substitutional N on an O site near the amorphous HfO2/amorphous InGaZn4O7 interface, site in the amorphous InGaZn4O7 film, 2.9 Å off interface 2, bonds to 1 gallium and 3 zinc
functional: HSE06
remark: one site in one model; its depth differs with its charge
net spin magnetic moment in charge state +1: 0.00 μB
closest-neighbor bond length of the N atom, to O, charge state +1: 1.463 Å
IAO atomic charge of N for the defect in charge state +1: -1.10 e

a-As2Se3, reaction Se-Se + HF → Se-F + H-Se of one molecule with one Se-Se bond, one 2.35 Å target bond screened for a low TS, attacked Se coordinated by 1 Se and 1 As, leaving Se coordinated by 1 Se and 1 As at 92° to the bond
functional: rev-vdW-DF2 on r2SCAN+rVV10 geometries
remark: barely checked against measurements; a learned potential made the glass; other bonds change too; probably about 0.2 eV too low, to judge by coupled cluster on molecules; the highest of 2 saddles; the attacked bond doesn't fully break; a higher saddle may lie on the way
reaction barrier measured from the free molecule and the empty glass: 1.24 eV
ETS − E(lowest state of the molecule beside the bond): 1.64 eV

InN (P63mc) with C on 1.39% of the In sites (4.5×10²⁰ cm⁻³), periodic array of neutral dopants, at the undoped r2SCAN lattice, site symmetry m, no spin-orbit coupling
functional: LAK on r2SCAN geometries
remark: not checked against measurements
VBM energy of the doped crystal relative to the pristine VBM, after alignment at the host cores: -0.026 eV
spectral weight retained by the valence band edge: 84 %
C-projected weight of the valence-band edge: 0.0 %
conduction-band shift ΔEc relative to the undoped crystal, aligned at the host cores: -0.077 eV
retained spectral weight at the conduction band minimum (CBM): 73 %
C character of the CBM: 0.4 %

Ge DB (Ge_2Si back-bonded) near SiO2/relaxed Si0.25Ge0.75(001), 0.5 Å into the Si0.25Ge0.75 from interface 2, total charge 0, reaction: Ge• + HCl → Ge-Cl + H
functional: RPBE
remark: one path at one site in one model; not checked against measurements
reaction energy referenced to isolated reactants, with the products fully separated: 1.76 eV

transition state for the gas-phase protolysis reaction Rh(NH2)F5 + NH3 → Rh(NH2)2F4 + HF, quartet (S = 3/2) route
functional: ωB97X-D3(BJ)
r(Rh–F) for the bond being broken: 2.78 Å
Mayer bond index of the breaking Rh···F bond: 0.14
r(H–N) for the bond being broken: 1.58 Å
Mayer bond index of the breaking H···N bond: 0.17
length of the forming Rh–N bond: 2.78 Å
Mayer bond order of the incipient Rh···N bond: 0.15

interstitial H in a non-crystalline In-Ga-Sn mixed oxide (In:Ga:Sn = 4:1:1 by moles of metal), structure 4, 155 atoms per cell
functional: HSE06 + transition-state theory with r2SCAN prefactors
remark: a learned potential made the glass; the activation energy is too high, to judge by measurements on In-Ga-Zn oxides
diffusion activation energy of the defect (charge state +1, 100–400 °C): 1.50 eV
Arrhenius pre-exponential of the diffusivity as log10(D0 in cm²/s), q = +1, T = 100–400 °C: -0.7

initially clean Cu(110) with 2.8 S atoms added per nm², recoil ejection of S from the surface, topmost S, bonded to 5 Cu atoms of the slab, initial velocity along the outward normal, 0.72 nm² supercell, T = 0 K
functional: r2SCAN molecular dynamics
remark: not checked against measurements
outward kinetic energy of escaped sulfur (estimated, 5.594 eV recoil): 0.13 eV
outward kinetic energy of escaped sulfur (estimated, 7.57 eV recoil): 2.23 eV

the aqueous oxidation of the Ge-Ge bond of Ge(OH)F2-GeH3 (a cluster model of germanium) by peracetic acid, 3 further explicit waters, etchant at 1 mol/L, an alternative to the lowest path found, multistep oxidation
functional: LC-ωPBE-D3(BJ)/SMD//B3LYP-D4
remark: this method missed its lab check; ωB97M-V's barriers for Ge and SiGe are far above those from measured etch rates
Δ‡G at 25 °C (greatest increase from the reactants or any preceding local minimum): 123.0 kJ mol⁻¹